Computed values

When Al5N2PAs2 (space group R3m, rhombohedral) is calculated with PET-OMAD-S (machine-learned potential), the volume is 17 Å3/atom.
We ran DFT-PBEsol on SrCu3Ag2 (space group P6/mmm, hexagonal) and found that its E_f is 0.0 eV atom⁻¹.